According to DFT-r2SCAN, Au on Ga's site in Ga7AlAs8 (F-43m) (an ordered alloy, on the 4a site with 4 As neighbours at a mean 2.46 Å) (remark: this charge state isn't settled) has a net atomic charge of Au from Bader analysis, defect charge state 0 of -0.24 e.